compound; symmetry; case; theory; result; measured
Co7Pt; P-6m2; -; phonons alone in PBEsol, with the spins held in order, at 300 K; "phonon-limited electrical resistivity at 300 K 4.11 μΩ·cm; phonon-limited electron MFP at 300 K 43.9 nm"; -
Pt3Ni3CoFe2; C2; -; phonons alone in PBEsol, with the spins held in order, at 300 K; "phonon-limited electrical resistivity at 300 K 4.42 μΩ·cm; phonon-limited electron MFP at 300 K 43.0 nm"; -
Ag3Mn; Pm-3m; -; phonons alone in PBEsol, with the spins held in order, at 300 K; "phonon-limited electrical resistivity at 300 K 10.27 μΩ·cm; phonon-limited electron MFP at 300 K 11.8 nm"; -
InRh2Sc; Fm-3m; spin-orbit: if heavy; phonons alone in r²SCAN, at 300 K; "phonon-limited electrical resistivity at 300 K 8.64 μΩ·cm; electron mean free path λ at 300 K (r2SCAN, with any SOC correction) 40.3 nm"; -
NiLa3O; Pnma; spin-orbit: if heavy; phonons alone in r²SCAN, at 300 K; "phonon-limited electrical resistivity at 300 K 167.70 μΩ·cm; electron mean free path at 300 K 2.2 nm"; -
PtNi2Mn; P4/mmm; -; phonons alone in PBEsol, with the spins held in order, at 300 K; "phonon-limited electrical resistivity at 300 K 7.41 μΩ·cm; phonon-limited electron MFP at 300 K 15.0 nm"; -
Be2Ti5B8; Amm2; spin-orbit: if heavy; phonons alone in r²SCAN, at 300 K; "phonon-limited electrical resistivity at 300 K 9.48 μΩ·cm; electron mean free path λ at 300 K (r2SCAN, with any SOC correction) 16.0 nm"; -
MgScB4; P6/mmm; spin-orbit: if heavy; phonons alone in r²SCAN, at 300 K; "phonon-limited electrical resistivity at 300 K 13.01 μΩ·cm; electron mean free path λ at 300 K (r2SCAN, with any SOC correction) 14.1 nm"; -
Be8BC3; Pm-3m; spin-orbit: if heavy; phonons alone in r²SCAN, at 300 K; "phonon-limited electrical resistivity at 300 K 9.61 μΩ·cm; electron mean free path λ at 300 K (r2SCAN, with any SOC correction) 18.3 nm"; -
L10 PdNi; -; -; phonons alone in PBEsol, with the spins held in order, at 300 K; "phonon-limited electrical resistivity at 300 K 2.86 μΩ·cm; phonon-limited electron MFP at 300 K 49.9 nm"; -
CuBe2; Fd-3m; spin-orbit: if heavy; phonons alone in r²SCAN, at 300 K; "phonon-limited electrical resistivity at 300 K 4.77 μΩ·cm; electron mean free path λ at 300 K (r2SCAN, with any SOC correction) 30.2 nm"; -
MnCo5Ge2; P4/mmm; -; phonons alone in PBEsol, with the spins held in order, at 300 K; "phonon-limited electrical resistivity at 300 K 10.76 μΩ·cm; phonon-limited electron MFP at 300 K 12.5 nm"; -
Sc2TiB4S; P-6m2; spin-orbit: if heavy; phonons alone in r²SCAN, at 300 K; "phonon-limited electrical resistivity at 300 K 15.30 μΩ·cm; electron mean free path λ at 300 K (r2SCAN, with any SOC correction) 10.9 nm"; -
Co4Ca; I4/mmm; -; phonons alone in PBEsol, with the spins held in order, at 300 K; "phonon-limited electrical resistivity at 300 K 9.17 μΩ·cm; phonon-limited electron MFP at 300 K 25.9 nm"; -
MoZr4Ge3; P-31m; spin-orbit: if heavy; phonons alone in r²SCAN, at 300 K; "phonon-limited electrical resistivity at 300 K 104.87 μΩ·cm; electron mean free path at 300 K 3.5 nm"; -
Sc12C5S7; P-31m; spin-orbit: if heavy; phonons alone in r²SCAN, at 300 K; "phonon-limited electrical resistivity at 300 K 30.51 μΩ·cm; electron mean free path λ at 300 K (r2SCAN, with any SOC correction) 11.0 nm"; -
TaTiC2; R-3m; spin-orbit: if heavy; the Boltzmann equation for a metal (on r²SCAN's electron-phonon coupling, with PBEsol's spin-orbit correction); "phonon-limited electrical resistivity at 300 K 15.64 μΩ·cm; phonon-limited resistivity at 300 K along the most conductive direction (r2SCAN, with any spin-orbit correction) 15.23 μΩ·cm; ρ_max/ρ_min over directions (r2SCAN, SOC-corrected where applicable) 1.04; electron mean free path λ at 300 K (r2SCAN, with any SOC correction) 6.3 nm; Drude momentum relaxation time of electrons at 300 K in r2SCAN, with any spin-orbit coupling correction included 7.8 fs; r2SCAN resistivity of a square wire of width 8 nm at 300 K, including any spin-orbit correction 29.2 μΩ·cm"; -
PtNiCo; P3_112; -; phonons alone in PBEsol, with the spins held in order, at 300 K; "phonon-limited electrical resistivity at 300 K 3.63 μΩ·cm; phonon-limited electron MFP at 300 K 48.2 nm"; -
C40 niobium digermanide; -; spin-orbit: if heavy; phonons alone in r²SCAN, at 300 K; "phonon-limited electrical resistivity at 300 K 57.15 μΩ·cm; electron mean free path at 300 K 4.0 nm"; resistivity 67 μΩ cm (CrSi2 type, 298 K)
Al2ZnNi4Ge; I4/mmm; spin-orbit: if heavy; phonons alone in r²SCAN, at 300 K; "phonon-limited electrical resistivity at 300 K 9.92 μΩ·cm; electron mean free path λ at 300 K (r2SCAN, with any SOC correction) 10.7 nm"; -
Co4MnHf; F-43m; -; phonons alone in PBEsol, with the spins held in order, at 300 K; "phonon-limited electrical resistivity at 300 K 27.53 μΩ·cm; phonon-limited electron MFP at 300 K 8.5 nm"; -
Re2B; P63/mmc; spin-orbit: if heavy; the Boltzmann equation for a metal (on r²SCAN's electron-phonon coupling, with PBEsol's spin-orbit correction); "phonon-limited electrical resistivity at 300 K 19.50 μΩ·cm; phonon-limited resistivity at 300 K along the most conductive direction (r2SCAN, with any spin-orbit correction) 15.40 μΩ·cm; ρ_max/ρ_min over directions (r2SCAN, SOC-corrected where applicable) 1.46; electron mean free path λ at 300 K (r2SCAN, with any SOC correction) 4.7 nm; Drude momentum relaxation time of electrons at 300 K in r2SCAN, with any spin-orbit coupling correction included 7.4 fs; r2SCAN resistivity of a square wire of width 8 nm at 300 K, including any spin-orbit correction 20.7 μΩ·cm"; -
Y2BiTe; P63/mmc; spin-orbit: if heavy; the Boltzmann equation for a metal (on r²SCAN's electron-phonon coupling, with PBEsol's spin-orbit correction); "phonon-limited electrical resistivity at 300 K 38.31 μΩ·cm; phonon-limited resistivity at 300 K along the most conductive direction (r2SCAN, with any spin-orbit correction) 33.28 μΩ·cm; ρ_max/ρ_min over directions (r2SCAN, SOC-corrected where applicable) 1.65; electron mean free path λ at 300 K (r2SCAN, with any SOC correction) 6.3 nm; Drude momentum relaxation time of electrons at 300 K in r2SCAN, with any spin-orbit coupling correction included 11.9 fs; r2SCAN resistivity of a square wire of width 8 nm at 300 K, including any spin-orbit correction 52.1 μΩ·cm"; -
Al6RhCo; P31m; spin-orbit: if heavy; phonons alone in r²SCAN, at 300 K; "phonon-limited electrical resistivity at 300 K 17.79 μΩ·cm; electron mean free path λ at 300 K (r2SCAN, with any SOC correction) 21.4 nm"; -
YCuSi; P63/mmc; spin-orbit: if heavy; phonons alone in r²SCAN, at 300 K; "phonon-limited electrical resistivity at 300 K 46.16 μΩ·cm; electron mean free path λ at 300 K (r2SCAN, with any SOC correction) 8.4 nm"; -
Be3Ni4Li; Im-3m; spin-orbit: if heavy; phonons alone in r²SCAN, at 300 K; "phonon-limited electrical resistivity at 300 K 4.30 μΩ·cm; electron mean free path λ at 300 K (r2SCAN, with any SOC correction) 33.4 nm"; -